Calculated properties

formula	space group	method	one-shot GW bandgap before subtracting the exciton binding energy [eV]
Sr₂MgP₂	No. 36	G₀W₀@r²SCAN, before the exciton	2.41
Li₂BeH₄	No. 148	G₀W₀@r²SCAN, before the exciton	7.69
Ba₃V₂O₈	No. 166	G₀W₀@r²SCAN, before the exciton	6.15
LiBePO4	Pna21	G₀W₀@r²SCAN, before the exciton	10.18
Ca₂ZrSi₄O₁₂	No. 11	G₀W₀@r²SCAN, before the exciton	8.08
Lu₃RhO₆	No. 148	G₀W₀@r²SCAN, before the exciton	4.00
Cs₂Li₂TiO₄	No. 2	G₀W₀@r²SCAN, before the exciton	6.50
RbYO₂	No. 166	G₀W₀@r²SCAN, before the exciton	6.00
LiGaS₂	No. 122	G₀W₀@r²SCAN, before the exciton	4.97
BaCaAsH	P-6m2	G₀W₀@r²SCAN, before the exciton	2.32
CsNaH₂Se₂	No. 87	G₀W₀@r²SCAN, before the exciton	5.10
double perovskite Cs₂AgInBr₆	No. 225	G₀W₀@r²SCAN, before the exciton	1.78